DFT results

[PET-OMat-S (machine-learned potential)] rhombohedral ordered In₀.₈Ga₀.₂P₀.₄Sb₀.₆ in R3m, No. 160: Debye temperature Θ_D from the average sound velocity = 219.0 K
[DFT (PBEsol)] orthorhombic MoWC in Pnc2, No. 30: atomic volume = 12 Å³ per atom
[PET-MAD-S 1.6+D3(BJ) (machine-learned potential)] SrCaF4 in R-3m: formation energy per atom = -4.3 eV per atom
[DFT (PBEsol)] monoclinic Nb₃AsP₂ in Cm, No. 8: d_min(As–first shell) = 2.581 Å, maximum first-shell As–neighbour separation r_max = 2.615 Å
[PBE+D3] tetragonal BiRb₆As in P4/mmm, No. 123, under 1.5 GPa: atomic volume = 38 Å³ per atom
[DFT (PBEsol)] ScInSe2Te, sheet (remark: without LO-TO splitting): highest optical phonon frequency at Γ = 262 1/cm
[DFT (PBEsol)] rhombohedral ordered Cd₀.₂Zn₀.₈S in R3m, No. 160, biaxially strained by +1.2% in the (10-10) plane: length of lattice vector c = 48.15 Å, density = 4.320 g/cm^3, ⟨d_NN⟩ = 2.349 Å, d_min(Zn–first shell) = 2.327 Å, maximum first-shell Zn–neighbour separation r_max = 2.356 Å, strain component in the direction normal to (10-10) = -1.073 %
[DFT-LDA] monoclinic V₄NiPt₂Co in Pm, No. 6 (remark: doubtful): atomic volume = 12 Å³ per atom